Computed values

Ag3CsSe2 in C2/m
functional: GW (G0W0@r²SCAN)
computed smallest direct gap: 0.942 eV